Within r²SCAN, a B_{i} center in ordered Sc0.125Al0.875N (Cm, #8) (ordered alloy) (remark: the spin is unsure; a lower state may be missing) is found to have a μ_B in the PAW sphere at defect charge state q = +2 of 0.28 μ_B, a μ_B in the PAW sphere at defect charge state q = -1 of 0.33 μ_B and a μ_B in the PAW sphere at defect charge state q = -2 of 0.17 μ_B.

A B_{In} center in InN was studied in r²SCAN (remark: this charge state isn't settled), where its μ_B in the PAW sphere at defect charge state q = +1 equals 0.00 μ_B.

Within r²SCAN, a B_{O} center in A-La2O3 (Wyckoff 1a site, coordinated by 6 La and 6 O, mean neighbour distance 2.94 Å) (remark: the spin is unsure) is found to have a μ_B in the PAW sphere at defect charge state q = +1 of 0.48 μ_B, a μ_B in the PAW sphere at defect charge state q = 0 of 0.90 μ_B, a μ_B in the PAW sphere at defect charge state q = -1 of 0.56 μ_B and a μ_B in the PAW sphere at defect charge state q = -2 of 0.27 μ_B.

B on N's site in α-Si3N4 (P31c) (on the 2a site with 3 Si neighbours at a mean 1.73 Å) was studied in r²SCAN (remark: the spin is unsure), where its μ_B in the PAW sphere at defect charge state q = +1 equals 0.24 μ_B and its μ_B in the PAW sphere at defect charge state q = -1 equals 0.32 μ_B.

Within r²SCAN, interstitial B in rutile MgF2 (P42/mnm) (remark: the spin is unsure; a lower state may be missing) is found to have a μ_B in the PAW sphere at defect charge state q = 0 of 0.38 μ_B and a μ_B in the PAW sphere at defect charge state q = -1 of 0.70 μ_B.

Within r²SCAN, B on N's site in InAl7N8 (Cm) (an ordered alloy, on the 2a site with 4 Al neighbours at a mean 1.94 Å) (remark: the spin is unsure) is found to have a μ_B in the PAW sphere at defect charge state q = 0 of 0.59 μ_B and a μ_B in the PAW sphere at defect charge state q = -1 of 0.29 μ_B.

Within r²SCAN, a B_{N} center in ordered Ga0.125Al0.875N (Cm, #8) (ordered alloy, 4b site with 3 Al and 1 Ga nearest neighbors at an average distance of 1.90 Å) (remark: the spin is unsure; this charge state isn't settled) is found to have a μ_B in the PAW sphere at defect charge state q = +1 of 0.91 μ_B, a μ_B in the PAW sphere at defect charge state q = 0 of 0.61 μ_B and a μ_B in the PAW sphere at defect charge state q = -1 of 0.31 μ_B.